| formula | space group | functional | result |
|---|---|---|---|
| YCo2ZnGe2 | P-3m1, #164 | r2SCAN meta-GGA | mean Bader charge (Y) 1.69 e; mean Bader charge (Co) -0.31 e; mean Bader charge (Zn) 0.32 e; mean Bader charge (Ge) -0.69 e |
| C14H21BrO3 | P2_1, #4 | r2SCAN+rVV10 | mean Bader charge (C) 0.11 e; mean Bader charge (H) 0.04 e; mean Bader charge (O) -0.78 e; mean Bader charge (Br) -0.20 e |